Calculated properties

Bi1 P3 Sc4 in Pm3̄m, #221, in the Y₄P₃Bi lattice; DFT-r2SCAN; nearest-neighbor distance averaged over all atoms: 2.929 angstrom; average distance from the Sc site to its 6 nearest neighbors: 2.929 angstrom
ordered CdSnSe₀.₅S₁.₅ in I4/mmm, #139; rSCAN; DOS within ~0.2 eV of E_F: 0.157 states/eV per atom